First-principles data

Formula, Symmetry, System, Theory, Remark, Result
amorphous InGaZnO4 (cooled at 270 K/ps), -, "O atom (neighbours Ga at 1.85 Å (which has 4 O), In at 2.06 Å (5 O), In at 2.14 Å (6 O)), defect-free, quenched sample 5, 1 eV broadening, energy scale calibrated to ZnO's measured peak", r²SCAN with a full core hole, such values missed their lab check; a learned potential made the glass, "O K-edge onset energy (σ = 0.25 Mb) 531.92 eV; absorption-weighted mean photon energy ⟨E⟩ at the O K edge from 528 to 548 eV 538.60 eV; X-ray absorption peak energy Ep (O K edge, 1st of 3 peaks) 533.5 eV; O K-edge photoabsorption peak location (no. 2 of 3) 540.1 eV; position of the 3rd of 3 oxygen K-edge X-ray absorption peaks 545.3 eV"
"aqueous ScF2(H2O)-NHSc(OH)2(H2O) + H3PO4 reaction (Sc–N cleavage, ScN cluster model)", -, "3 further explicit waters, etchant at 1 mol/L, a path on which the metal first binds the new group", LC-ωPBE-D3(BJ)/SMD//B3LYP-D4, "this method missed its lab check; the metal has fewer neighbors than in many solids, so may react far more easily than its film; the metal may hold too few waters; ωB97M-V's barriers on metals are below measured ones; forms with a further bridge, which can be much lower, were left out", "ΔG‡(25 °C, largest rise from reactants or any earlier minimum, incl. off-path) 60.1 kJ mol⁻¹; log10 of the pseudo-first-order Eyring rate constant per bond in s⁻¹ at 25 °C and 1 mol/L etchant 2.3"
hafnium zirconate, #7, "W substituting for Hf, polar orthorhombic phase, Hf and Zr in alternate (001) planes, charge +1, spin 1/2, about C1 symmetry, nucleus: W with 7 O at 1.93 to 2.21 Å, part of the defect and with the most spin", r²SCAN on HSE06 geometries, "transition-metal guests' couplings missed their lab check; the orbital term is left out, and may be large; the isotropic part lacks core polarization; in a test radical the isotropic part was over 25% off the all-electron value", dipolar hyperfine constant T(¹⁸³W) (A∥ = A_iso + 2T) -30.0 MHz
ZnTe (F-43m) with Sb on 6.25% of the Te sites (1.1×10²¹ cm⁻³), -, "periodic array of neutral dopants, at the undoped r2SCAN+rVV10 lattice, no spin-orbit coupling", LAK on r²SCAN geometries, not checked against measurements, p/NA 1
monoclinic HfO2(-111) bearing 2.3 terminal OH and 2.3 bridging OH per nm² (hydroxylated), -, "reaction O-H* + O-SiCl3* → (O)2SiCl2* + HCl (later ligand exchange; following O-H* + SiCl4 → O-SiCl3* + HCl; the grafted Si is bonded to two O of the surface), 1.31 nm² cell", r²SCAN+rVV10, not checked against measurements, best-site reaction energy to the separated products 0.72 eV
SiH2(NHtBu)2 adsorbed on bare hexagonal La2O3(0001), -, "coverage 0.83 per nm², intact", RPBE-D3//r²SCAN+rVV10, not checked against measurements, E_ads (negative for stable adsorption) -1.40 eV
monoclinic zirconium oxide, #14, "Y-H pair (Y_Zr–H_i), charge -1, spin 1/2, about C1 symmetry, nucleus: Zr with 7 O at 2.14 to 2.26 Å and 1 H at 2.35 Å, with the most spin", hybrid DFT (HSE06), "hardly checked against measurements for such a metal; this charge is never the stable one; much of the isotropic part may be the PAW potential's error; the isotropic part is numerically unsure by about 3 MHz; the orbital term is left out, and may be large; the isotropic part lacks core polarization", A(⁹¹Zr) principal value (smallest in magnitude) 41.9 MHz; ⁹¹Zr principal hyperfine coupling constant of intermediate magnitude 68.1 MHz; zirconium-91 principal hyperfine coupling (largest in magnitude) 82.7 MHz
"shorted FeCAP made of (001)-oriented Pca21 Hf0.5Zr0.5O2 and (111)-oriented, nitrogen-terminated TiN electrodes", -, "8 cation planes thick, ordered alloy, rock-salt TiN strained to fit the film, abrupt single-domain model, polarization counted from cubic fluorite, with 1/2 H added for each outermost cation at its top interface, polarized toward the top interface", PBEsol with a finer k-mesh on r²SCAN+rVV10 geometries, the same calculation in HSE06 missed its lab check; an electrode reconstructed, Schottky barrier for electrons ΦBn (P away from the contact) 2.34 eV; electron Schottky barrier height with polarization pointing toward the interface 3.58 eV; Φp (P pointing away from the interface) 1.73 eV; p-type Schottky barrier with polarisation pointing towards the interface 0.49 eV
splitting of adsorbed H2 into 2 adsorbed hydrogen atoms on the molybdenum (110) surface bearing 1.7 acetylacetonate groups per square nanometer, -, "1.75 nm² cell, acac: acetylacetonate", optB88-vdW//rev-vdW-DF2, not checked against measurements; the search may have missed a lower arrangement of the layer, reaction energy with each species adsorbed separately -1.11 eV
SiH(CH3)3(ads) → Si(CH3)3(ads) + H(ads) on Ru(0001) at an O precoverage of 9.8 nm⁻², -, 1.02 nm² cell, harmonic transition-state theory on rev-vdW-DF2, "this method missed its lab check on clean surfaces' barriers; any barrier to entering the layer is left out; may be too fast, as any rise to the separated fragments isn't counted", decadic logarithm of the reactive sticking coefficient at 300 °C in the absence of blocking by the layer 0.0
copper, #225, "brittle cleavage along a (111) sheet of Bi solutes occupying Cu lattice sites, 6.03 Bi per nm² or 1 per 3 primitive cells of the plane, neutral cell, cut between atomic planes 2.06 Å apart, with Bi in the crystal before cleaving", DFT (r2SCAN), the guests by themselves already part the crystal, partial charge on bismuth from Bader analysis 0.11 e; d_min(Bi-Cu) 2.805 Å; length increase ΔL perpendicular to the sheet 1.50 Å
β-Si3N4(0001) functionalized with NH2 at 6.0/nm² and NH at 6.0/nm², -, "band of the Hf-N stretch of N bonded to two C and Hf (mixed with the rock of CH3 bonded to N; one mode per cell) at the reacting site after the step N-H* + Hf(NMe2)4 → N-Hf(NMe2)3* + HNMe2, 1.5 nm² cell", DFT-PBEsol, the product may have lower forms, mean length of the bonds involved in the stretch 2.057 Å